Calculated properties

When LiIr3 intermetallic (space group Imm2, #44) ((110) top surface, current along [001], single crystal with fully diffuse surfaces) is calculated with r2SCAN + a Boltzmann size-effect model (remark: not checked against measurements; its bulk resistivity comes from a calculation that missed its lab check), the film resistivity ρ at t = 5 nm, T = 295 K is 26.8 μΩ·cm, the film resistivity ρ at t = 10 nm, T = 295 K is 21.8 μΩ·cm and the film resistivity ρ at t = 20 nm, T = 295 K is 19.4 μΩ·cm.
We ran RPBE on r2SCAN geometries on interstitial Mn diffusion in NbN (niobium nitride) (space group P-6m2, #187) (remark: not checked against measurements) and found that its migration barrier in all three dimensions is 2.70 eV and its dissolution energy of Mn at the rate-limiting saddle point (reference: bulk manganese) is 9.26 eV.
We ran HISS on Si_Ga near the a-HfO2/a-InGa3Zn2O8 interface (0.6 Å into the amorphous InGa3Zn2O8 from interface 2, at a site bonded to 4 O, Fermi level at the VBM of amorphous InGa3Zn2O8, against Si and α-Ga) (remark: one site in one model; a hybrid's energy for a metal is a doubtful reference; not checked against measurements) and found that its defect formation energy E_f for q = +1 is -5.62 eV.
We ran r2SCAN+rVV10 on the etch reaction W(s) + 6 CO(g) → W(CO)6(g) of elemental W in bulk form (space group Im-3m) (remark: not checked against measurements) and found that its overall reaction energy per atom removed is -5.09 eV.
We ran HSE06 at r2SCAN's lattice on a P-on-In antisite defect in zinc-blende InP (space group F-43m, #216) (charge +1, Td symmetry) (remark: the structure changed as it relaxed; the cell may be too small) and found that its mean separation of the defect's phosphorus atom from 4 neighbouring phosphorus atoms in a cell of 64 lattice sites sampled at one k-point is 2.346 Å.
We ran PBEsol on HSE06 geometries on substitutional Mg on the B site paired with substitutional O on the N site in hexagonal BN (at the measured lattice, charge -1, spin 1/2, about Cs symmetry) and found that its sum of B atomic spin populations is 0.62 electrons, its sum of Mg atomic spin populations is 0.15 electrons, its sum of N atomic spin populations is 0.19 electrons and its sum of O atomic spin populations is 0.04 electrons.
When substitutional Cr on the Ge site in rutile GeO2 (space group P42/mnm, #136) (net spin 1 μB at charge +1 and 2 μB at charge 0) is calculated with DD-r2SCAN (remark: a lower electronic state was found; such barriers missed their lab check, and real ones can be far lower), the classical thermal barrier for hole capture from the 1D configuration-coordinate model, starting charge state 0 is 0.05 eV and the Marcus barrier for hole capture in charge state 0 is 0.05 eV.
We ran r2SCAN on HSE06 geometries on an oxygen divacancy in ZrSiO4 (space group I41/amd, #141) (charge +1, spin 1/2, about C2v symmetry) and found that its sum of O atomic spin populations is 0.27 electrons, its sum of Si atomic spin populations is 0.36 electrons and its sum of Zr atomic spin populations is 0.37 electrons.
When CHCHCCHCHCHO* dissociation to CHCHCCHCHCO* + H* at the (100) surface of rhodium is calculated with harmonic transition-state theory on RPBE//rev-vdW-DF2, the decadic logarithm of the forward rate coefficient in s⁻¹ at 200 °C is 12.2, the decadic logarithm of the forward rate coefficient in s⁻¹ at 300 °C is 12.3, the decadic logarithm of the forward rate coefficient in s⁻¹ at 400 °C is 12.5 and the log10 of the reverse rate constant in s⁻¹ at 300 °C, per site at unit coverages is 7.1.
When interstitial S diffusion in TiAl3 intermetallic (space group I4/mmm, #139) (in the fastest direction, within the (001) plane) is calculated with r2SCAN+rVV10 + harmonic transition-state theory on rescaled r2SCAN geometries and vibrations (remark: not checked against measurements; one saddle of the network is mostly a move of host atoms, with an assumed prefactor; most of the impurity would be trapped at vacancies, so a measured diffusivity would be lower), the common logarithm of the diffusion constant in m² s⁻¹ at 100 °C is -14.8, the common logarithm of the diffusion constant in m² s⁻¹ at 400 °C is -11.0, the common logarithm of the diffusion constant in m² s⁻¹ at 800 °C is -9.3, the Arrhenius activation energy Ea of diffusion at 400 °C is 0.63 eV and the base-10 logarithm of the Arrhenius prefactor for diffusion in m²/s at 400 °C is -6.3.
We ran r2SCAN+rVV10 on (0001)-oriented wurtzite Al0.86B0.14N between short-circuited silicon-terminated NiSi2(111) electrodes (8 cation planes thick, ordered alloy with zigzag chains of the rarer cation, fluorite-type NiSi2 strained to fit the film, abrupt single-domain model, planes counted from the interface that the polarization points away from) (remark: not checked against measurements; the electrode is strained by up to 5.8%; an electrode reconstructed) and found that its out-of-plane polar off-centering of cations relative to anions in cation plane 1 is 0.54 Å, its out-of-plane polar off-centering of cations relative to anions in cation plane 2 is 0.57 Å, its out-of-plane polar off-centering of cations relative to anions in cation plane 3 is 0.57 Å, its out-of-plane polar off-centering of cations relative to anions in cation plane 4 is 0.57 Å, its out-of-plane polar off-centering of cations relative to anions in cation plane 5 is 0.57 Å and its out-of-plane polar off-centering of cations relative to anions in cation plane 6 is 0.57 Å.
When substitutional Ta on the Si site in β-Si3N4 (space group P63/m, #176) is calculated with DD-RSH-CAM (remark: spin-orbit coupling matters here, and is left out; less sure for a partly filled d or f shell; this method missed its lab check), the E(3-/-) - E_VBM is 5.70 eV and the E_CBM - E(3-/-) is 1.17 eV.
We ran r2SCAN-D4/SMD//B3LYP-D4 on the aqueous reaction CH3C(O)OOH + GeF(OH)2(GeH3) → CH3COOH + GeF(OH)2(OGeH3) (undissociated molecules at 1 mol/L in pure water, no explicit solvent) (remark: checked against only a few measurements) and found that its free energy of reaction ΔGr (T = 25 °C) is -342.0 kJ/mol.
We ran TASK on r2SCAN geometries on Se-doped GaSb (F-43m, 5.5×10²⁰ cm⁻³, 3.12% of Sb sites substituted) (periodic array of neutral dopants, at the undoped r2SCAN+rVV10 lattice, no spin-orbit coupling) (remark: the same calculation in HSE06 missed its lab check; the Fermi level is uncertain; the sampled k-points may miss some valleys) and found that its Fermi level position above the VBM is 1.302 eV and its absorption-edge blueshift is 0.470 eV.
We ran HSE06-D3(BJ)//r2SCAN+rVV10 on the reaction Si-H* + Cu(acac)2 → Si-Cu(acac)* + Hacac (ligand exchange on a hydrogen-ended surface) on H-terminated Si(100)-(2×1) with one H per dimer atom (1.18 nm² cell) (remark: not checked against measurements) and found that its reactant adsorption energy (negative if bound) is -0.85 eV, its reaction energy ΔE, separated reactants → separated products is 0.32 eV, its reaction energy ΔE, separated reactants → separated products, at the most favorable site found is 0.22 eV, its ΔE_rxn from the separated reactants to the adsorbed products, prior to desorption is -0.43 eV and its E_des (product) is 0.76 eV.
When an F atom (in F6Mo; bonded to Mo, and to Ga of the surface; accepting an H bond from O; one of 2 alike) of reacted MoF6 (split into F5MoO (with O from the slab, on Ga) and F (on Ga)) on hydroxylated β-Ga2O3(010), with 5.8 terminal OH and 5.8 bridging OH per nm² (coverage 0.73 per nm²) is calculated with r2SCAN ΔSCF on r2SCAN+rVV10 geometries (remark: not checked against measurements; other products may be lower), the F 1s XPS chemical shift referenced to the F atom bonded to Mo in the free MoF6 molecule is -3.45 eV, the ΔBE_initial(F 1s) vs. F bonded to Mo in MoF6(g) is -2.58 eV and the core-hole screening part of the F 1s CLS relative to F bonded to Mo in an isolated MoF6 molecule is -0.87 eV.
When Pd migration by the interstitial mechanism in Ta2C (space group P-3m1) is calculated with r²SCAN, the net Bader charge of the Pd atom in the transition state is -1.24 e, the transition-state palladium magnetic moment is 0 Bohr magnetons, the relaxation volume ΔV_rel at the transition state is 25.8 Å^3 and the shortest Pd–Ta separation in the transition-state geometry is 2.16 Å.
When the gas-phase dissociative electron attachment e⁻ + SbCl2(OSiMe3) → SbCl(OSiMe3)⁻ + Cl is calculated with PBE0-D3(BJ)//ωB97X-D3(BJ) (remark: not checked against measurements), the thermodynamic threshold energy at 0 K is 2.07 eV.
We ran PBEsol on Pd migration by the interstitial mechanism in MgO (space group Fm-3m) (path: the lowest for long-range travel, charge 0) (remark: not checked against measurements) and found that its migration energy barrier is 0.39 eV, its volume of migration, defined as +∂Em/∂p is 0.4 Å^3, its lowest slope of migration energy vs. tensile biaxial strain in the (001) plane among hop orientations is -36 meV/%, its maximum ∂Em/∂ε_biax over orientations, (001) plane, tensile strain positive is 56 meV/%, its lower limit over orientations of the slope of hopping barrier versus tensile strain, uniaxial loading along [110] is -29 meV/% and its largest (most positive) strain coefficient of the migration energy among orientations, under uniaxial tension along [110] is 46 meV/%.
We ran r2SCAN+rVV10 on the reaction Fe(CO)5 → Fe(CO)4* + CO (neutral ligand's displacement) on SiO2(101) surface (α-cristobalite) bearing 4.9 OH/nm² as single silanols (1.63 nm² cell) and found that its ΔE_ZPE of the intrinsic activation barrier (adsorbed state → TS) is -0.08 eV, its ZPE(TS) − ZPE(separated reactants) is -0.06 eV, its ZPE(adsorbed state before reaction) − ZPE(separated reactants) is 0.02 eV and its difference in zero-point energy between the separated products and the separated reactants (products minus reactants) is -0.06 eV.
When the RuAl(110)-supported In_4 cluster (bare support) (unreacted with the surface) is calculated with PBEsol (remark: the same calculation in r2SCAN+rVV10 missed its lab check; a larger cell may hold a lower, longer shape), the total energy difference, heaped or upright configuration minus flat-lying configuration is 0.80 eV.
We ran rev-vdW-DF2 on the band of the rock of CH3 bonded to N (mixed with the antisymmetric deformation of CH3 bonded to N; the highest in wavenumber of 3 such; 4 modes per cell) at the reacting site after the step Hf(NMe2)4 → Hf(NMe2)3* + NMe2* on Ru(0001), with a quarter layer of O in hcp hollows (2×2) (1.0 nm² cell) (remark: such values missed their lab check in r2SCAN+rVV10; the product may have lower forms) and found that its intensity-weighted average harmonic wavenumber is 1219 cm⁻¹.
When substitutional Ta on the Hf site paired with N in an interstitial position in monoclinic HfO2 (in its lowest form at each charge) is calculated with DD-r2SCAN (remark: the pair may not be bound; not checked against measurements), the E(2+/3+) - E_VBM is 2.26 eV, the dε(+3/+2)/dP, referenced to the VBM is -15 meV/GPa and the shift per unit pressure of the (+3/+2) trap depth measured from the conduction band edge, EC − ET is 23 meV/GPa.
We ran rev-vdW-DF2 on MoCp(CO)2(NO) adsorbed on Mo(110) precovered with 9.1 CO per nm² (1.75 nm² cell) (remark: an adsorbed state may be short-lived) and found that its r_max(C–O), adsorbate-internal bonds is 1.33 Å, its Mo–N bond length in the adsorbate is 1.99 Å and its N–O bond length in the adsorbate is 1.44 Å.
We ran rev-vdW-DF2 on r2SCAN+rVV10 geometries on one N atom on free-standing graphene with a divacancy whose 4 rim atoms each carry one H (remark: r2SCAN+rVV10 missed the one such barrier measured; an electronic state is unsure; a trap on the path costs more to leave; assumes that the spin changes freely; partly strain, at r2SCAN+rVV10's lattice constant) and found that its permeation barrier across the sheet relative to the landing site is 1.39 eV.
We ran r2SCAN+rVV10 on a free-standing (-111) slab of monoclinic (P21/c) HfO2 with 6 cation layers (with 2 H2O taken up on each face, doped with 1 Ti for Hf per 44 Å² cell, dopants in the second cation layer) (remark: this method missed its lab check) and found that its segregation energy relative to the slab center (negative = favorable) is -0.017 eV per Ti.
We ran r2SCAN ΔSCF on an O atom (of a hydroxyl; neighbours Ga at 1.93 Å (which has 5 O), Ga at 2.11 Å (4 O); H at 0.968 Å; 0.97 Å from the defect) at interstitial H (charge -1; as a hydroxyl; nearest metals Ga at 2.4 Å, Ga at 2.6 Å, Zn at 2.7 Å, Ga at 3.0 Å and Ga at 3.2 Å) in amorphous Ga-Zn oxide (Ga:Zn = 5:1) (remark: a learned potential made the glass; metals trap two of the electrons; includes a lasting rearrangement of the glass; without the cell's charged background, about 0.2 eV higher per unit of positive charge) and found that its O 1s XPS binding energy shift vs. the mean over O atoms in the defect-free film is 0.61 eV.
When an unsupported (11-20) film of hexagonal (P-3m1) La2O3, 12 cation layers thick (indexed on a 3.9 × 3.9 × 6.1 Å cell, bare) is calculated with r2SCAN+rVV10 (remark: not checked against measurements), the surface stress f along the 6.08 Å cell axis (f > 0 for tension) is -0.31 N/m, the surface stress component perpendicular to the 6.08 Å axis (positive in tension) is 1.47 N/m and the magnitude of the surface shear stress along the 6.08 Å cell edge is 1.05 N/m.
We ran ωB97M-V//ωB97X-D3(BJ) on the gas-phase ion-pair formation e⁻ + Rh(NMe2)2 → Rh(NMe2)⁻ + NMe2⁺ (rearranged) + e⁻ (remark: not checked against measurements; spin-contaminated) and found that its thermodynamic threshold energy at 0 K is 7.65 eV.
When polar orthorhombic (Pca21) Hf0.5Zr0.5O2 ((101) film at -3% biaxial strain, one quasi-random Hf16Zr16O64 cell, lowest unconstrained path found for polarization reversal in 32 formula units) is calculated with LDA (remark: not checked against measurements; the path passes a structure below both polar states; its saddle is one of uniform reversal), the polarization reversal barrier is 28.1 meV per formula unit.
We ran r2SCAN on r2SCAN+rVV10 geometries on an isolated slab with 6 metal-atom layers built from bulk ferroelectric Pca21 ZrO2 in the (100) orientation (polar axis c, 1×2 cell, bare, doped with 1 Sn for Zr per 51 Å² cell, dopants in the outermost cation layer) (remark: not checked against measurements; the doped film is only metastable) and found that its solution energy (taking up rutile SnO2 and giving off monoclinic ZrO2) is -0.014 eV per Sn and its vacuum-level offset of the doped film minus that of the undoped film (dopant-side face relative to the opposite face) is -0.10 eV.
We ran r²SCAN on a freestanding 1.1 nm thick membrane with (0001) surface orientation, made of NbSi2 (niobium silicide) (space group P6222, #180) (5 atomic layers, 300 K, current along [10-10]) (remark: not checked against measurements) and found that its ballistic electrical conductance per unit width with a rigid -0.2 eV shift of the Fermi level is 7.46 G₀/nm, its ballistic electrical conductance per unit width with a rigid -0.1 eV shift of the Fermi level is 7.55 G₀/nm, its ballistic electrical conductance per unit width with a rigid +0.1 eV shift of the Fermi level is 6.62 G₀/nm and its ballistic electrical conductance per unit width with a rigid +0.2 eV shift of the Fermi level is 6.51 G₀/nm.